1. WTaTe4 [P-3m1]: rVV10 D_calc 8.824 g/cm3, mean distance to the closest neighbouring atom 2.802 Å, lattice constant a 3.664 Å, length of lattice vector c 28.34 Å, mean distance between the tellurium site and the 3 closest atoms 2.802 Å
2. CdGa2S4 [Fd-3m], uniaxial [001] strain of +1.2%: DFT (r2SCAN) D_calc 4.455 g/cm3, mean distance to the closest neighbouring atom 2.471 Å, shortest bond length from S to its first coordination sphere 2.465 Å, largest S–ligand distance in the first coordination shell 2.501 Å, mean lateral strain ε_lat -0.518 % [measured: unstrained CdGa2S4 (defect chalcopyrite, I-4): density = 4.03 g/cm³]